- polar orthorhombic (Pca21) Hf0.5Zr0.5O2 with La on 6.25% of the cation sites and P on 6.25% of the cation sites, stress-free, one quasi-random Hf14Zr14La2P2O64 cell, single domain, axis 1 the long one and 3 along the polarization as counted from fluorite: LDA (remark: not checked against measurements; the polar phase is strongly distorted; a more distorted form of the stress-free polar phase is lower; functionals disagree widely) piezoelectric stress coefficient e33 -2.12 C/m²